Calculated properties

SiO2/Si(001) interface (model 3), Si dangling bond (backed by three Si, a centre of the Pb family) with added O near the interface, in the silicon, 0.9 Å away from interface 1 by r2SCAN meta-GGA (remark: one site in one model; the site was built around H, so may be tight; a lower structure may be missing; the passivant also bonds to other atoms; includes a wider rearrangement of the stack; not checked against measurements) => binding energy of O relative to a free O atom (positive if bound), charge state +1 before and after binding 7.86 eV, binding energy relative to an isolated O atom with the Fermi level at the Si valence band maximum (positive = bound) 7.71 eV